Calculated properties

Formula & Space group & System & Theory & Result \\
\hline
TaNbS8 & P422 & +2.4% shear strain between [100] and [001] & vdW-DF-cx & density of states within about 0.2 eV of the Fermi energy 0.255 states/eV per atom \\
Ag$_{3}$Cu$_{3}$In$_{2}$ & Pmm2 & - & revPBE & density of states within about 0.2 eV of the Fermi energy 0.295 states/eV per atom \\
PtNiCu2 & Cm & - & r²SCAN & density of states within about 0.2 eV of the Fermi energy 0.750 states/eV per atom; average Fermi velocity 3.211 10⁵ m/s; maximum atom-resolved spin moment 0.610 μ_B \\
TaNb$_{2}$CN$_{2}$ & Cm & - & GGA-PBE & density of states within about 0.2 eV of the Fermi energy 0.455 states/eV per atom \\